Simulation summary

clean ruthenium (0001) surface, reaction [C6H6N]* + CoCp2 → C5H5* + [C6H6N]Co(C5H5)* (CoCp2 = bis(cyclopentadienyl)cobalt) at a full inhibitor layer of aniline (bound by aniline → C6H6N* + ½ H2; 1.9 per nm²), at a gas pressure of 10 Pa, in a 1.57 nm² simulation cell by transition-state theory on rev-vdW-DF2//r2SCAN+rVV10 (remark: not checked against measurements; the product can fall back, so it assumes a further step that takes 1 s; with estimated vibrations) -> log₁₀ of the net reaction rate per surface site (s⁻¹) at 150 °C, side reactions ignored -4.8, log₁₀ of the net reaction rate per surface site (s⁻¹) at 250 °C, side reactions ignored -6.7, log₁₀ of the net reaction rate per surface site (s⁻¹) at 350 °C, side reactions ignored -8.0
methylated amorphous SiO2 (a model of SiOCH), with 2.8 Si-CH3 and 1.4 OH per nm², carrying the product of O-H* + Ru(EtCp)(NC4H4) → O-Ru(EtCp)* + pyrrole, reaction Ru(EtCp)* + H2 → RuH* + EtCpH, at a gas pressure of 10 Pa, in a 1.45 nm² simulation cell by transition-state theory on optB88-vdW//r2SCAN+rVV10 (remark: not checked against measurements; from a constrained structure, not a true saddle; one patch of a glass that a learned potential made; the adsorbed and transition states count from slightly different forms of the surface; the reference surface relaxed to a lower form; the slab may have a lower form; with estimated vibrations) -> log₁₀ of the net reaction rate per surface site (s⁻¹) at 150 °C, side reactions ignored -32.8, log₁₀ of the net reaction rate per surface site (s⁻¹) at 250 °C, side reactions ignored -24.9, log₁₀ of the net reaction rate per surface site (s⁻¹) at 350 °C, side reactions ignored -19.6, log₁₀ of the net reaction rate per surface site (s⁻¹) at 450 °C, side reactions ignored -15.8
clean tungsten (110) surface, H2O adsorbed on a full inhibitor layer of HCOOH (bound by HCOOH → CHO2* + ½ H2; 7.4 per nm²), at a gas pressure of 10 Pa, in a 1.48 nm² simulation cell by transition-state theory on optB88-vdW//r2SCAN+rVV10 (remark: r2SCAN+rVV10 missed its lab check on layers' densities and losses) -> common logarithm of the fraction of sites occupied by the intact molecule at equilibrium at 250 °C, disregarding reactions -6.3
amorphous HfO$_2$ with 6.7 OH/nm², reaction O-H* + Hf(NMe2)4 → O-Hf(NMe2)3* + HNMe2 (Hf(NMe2)4 = tetrakis(dimethylamido)hafnium) at a full inhibitor layer of phenylphosphonic acid (bound by PhPO3H2 + OH* → PC6H5O3* + H* + H2O; 3.3 per nm²), surface cell area 1.19 nm² by ωB97M-V//r2SCAN+rVV10 (remark: not checked against measurements; a lower path may exist; one patch of a glass that a learned potential made) -> E$_{TS}$ − E(separated reactants) 1.44 eV, activation energy from the adsorbed state 2.62 eV, ΔE$_{TS}$ = E$_{TS}$(with inhibitor) − E$_{TS}$(without inhibitor), best site on each surface 3.57 eV
TiN (100), bare, reaction [C3H4F3S]* + Ru(tmm)(CO)3 → [C3H4F3S]Ru(tmm)(CO)2* + CO (Ru(tmm)(CO)3 = tricarbonyl(trimethylenemethane)ruthenium) at a full inhibitor layer of CF3C2H4SH (bound by CF3C2H4SH → C3H4SF3* + ½ H2; 5.6 per nm²), at a gas pressure of 10 Pa, in a 1.78 nm² simulation cell by transition-state theory on r2SCAN+rVV10 (remark: not checked against measurements; from a constrained structure, not a true saddle; the final products' energy is unknown; with estimated vibrations) -> log₁₀ of the net reaction rate per surface site (s⁻¹) at 150 °C, side reactions ignored -94.5, log₁₀ of the net reaction rate per surface site (s⁻¹) at 250 °C, side reactions ignored -76.9, log₁₀ of the net reaction rate per surface site (s⁻¹) at 350 °C, side reactions ignored -64.9
clean copper (111) surface, reaction HfCp(OMe)3 → Hf(OMe)3* + C5H5* (HfCp(OMe)3 = (cyclopentadienyl)trimethoxohafnium), at a gas pressure of 10 Pa, in a 0.88 nm² simulation cell by transition-state theory on optB88-vdW//r2SCAN+rVV10 (remark: r2SCAN+rVV10 missed its lab check on sticking probabilities; crowded by its periodic images) -> common logarithm of the rate coefficient for the reverse process (per second) at 250 °C -0.4